Calculated properties

formula & space group & method & HSE06 energy separation between the Fermi level and the nearest Weyl or Dirac point [eV] & Δk$_{W}$ of the Weyl points nearest E$_{F}$ (HSE06) [Å⁻¹] & smallest band gap on a k-space sphere around the Weyl or Dirac node closest to the Fermi level (HSE06) [eV] & log₁₀ of the HSE06 free-electron density n (cm⁻³) at 300 K \\
\hline
CdSb & R$\bar{3}$m, rhombohedral & HSE06 with spin-orbit coupling & 0.11 & 0.00 & 0.124 & 19.9 \\